DFT results

[r2SCAN+rVV10] S/Rh(100) with 13.9 S atoms nm⁻² adsorbed on the originally clean surface, lateral cell area of 1.15 nm² (remark: a rebuilt layer, which a real surface needn't reach; from a provisional projection; its electronic state is in doubt; r2SCAN+rVV10's magnetism here may be an artefact): mean Rh–Rh back-bond ICOHP before modification (intact bonds, lifted surface Rh bonded to 3 added S) = -1.44 eV, avg. ICOHP, intact back bonds to Rh (modified surface, lifted surface Rh bonded to 3 added S) = -0.80 eV